DFT results

At the DFT (r2SCAN) level, a dilute Ag solute in TaNb8 in I4/mmm shows an enthalpy of dissolution per Ag atom of 0.55 eV, an Ag solution enthalpy at saturation of 0.55 eV and a relaxation volume of the Ag solute of -1.4 Å³.

At the DFT (r2SCAN) level, Ag in dilute solid solution in CSiTi2 MAX phase shows an enthalpy of dissolution per Ag atom of 1.15 eV, an Ag solution enthalpy at saturation of 1.15 eV and a relaxation volume of the Ag solute of 6.9 Å³.